First-principles data

| Crystal | Space group | Case | Theory | Result |
|---|---|---|---|---|
| HfPtO4 | I41md | on the lattice of GePtO4 | HSE06 | mean distance to the nearest neighbour 1.897 Å; mean distance from the Hf site to its 6 nearest neighbours 1.968 Å |
| scandium monosilicide | Cmcm | on the lattice of YSi | r2SCAN | mean distance to the nearest neighbour 2.746 Å; mean distance from the Sc site to its 7 nearest neighbours 3.001 Å |
| ZrTiBSe | P-6m2 | on the lattice of ZrTiCSe | r2SCAN | mean distance to the nearest neighbour 2.380 Å; mean distance from the B site to its 6 nearest neighbours 2.303 Å |
| AgCuHgGeSe₄ | I4̄ | +1% biaxial strain in the (100) plane, other dimensions held | r2SCAN | mean distance to the nearest neighbour 2.483 Å; shortest distance from Ag to its first shell of neighbours 2.645 Å; longest distance from Ag to its first shell of neighbours 2.646 Å |
| Au₃Ag₂In | P6̄m2 | +2.25% shear strain between [11-20] and [0001] | r2SCAN | mean distance to the nearest neighbour 2.874 Å; shortest distance from In to its first shell of neighbours 2.947 Å; longest distance from In to its first shell of neighbours 3.015 Å |
| CoPd5 | P-62m | +2.25% biaxial strain in the (10-10) plane, other dimensions held | PBEsol | mean distance to the nearest neighbour 2.689 Å; shortest distance from Co to its first shell of neighbours 2.701 Å; longest distance from Co to its first shell of neighbours 2.765 Å |
| OsPSb | Pmn21 | on the lattice of OsAsSb | r2SCAN | mean distance to the nearest neighbour 2.487 Å; mean distance from the P site to its 4 nearest neighbours 2.477 Å |
| VMo₂TaS₈ | Pmm2 | +4.5% shear strain between [010] and [100] | r2SCAN+D3(BJ) | mean distance to the nearest neighbour 2.388 Å; shortest distance from V to its first shell of neighbours 2.347 Å; longest distance from V to its first shell of neighbours 2.374 Å |
| MoTaN | P4/nmm | on the lattice of ZrTaN | r2SCAN | mean distance to the nearest neighbour 2.102 Å; mean distance from the Mo site to its 5 nearest neighbours 2.340 Å |
| Ge2ZrTiO8 | Imm2 | on the lattice of Hf2ZrTiO8 | HSE06 | mean distance to the nearest neighbour 1.971 Å; mean distance from the Ge site to its 6 nearest neighbours 2.011 Å |
| SnHfSi₂O₈ | P2/m | on the lattice of SnGeSi2O8 | r2SCAN | mean distance to the nearest neighbour 1.788 Å; mean distance from the Hf site to its 6 nearest neighbours 2.006 Å |
| CdBe4S2Se3 | Imm2 | +3% uniaxial strain along [010], other dimensions held | r2SCAN | mean distance to the nearest neighbour 2.247 Å; shortest distance from Cd to its first shell of neighbours 2.615 Å; longest distance from Cd to its first shell of neighbours 2.622 Å |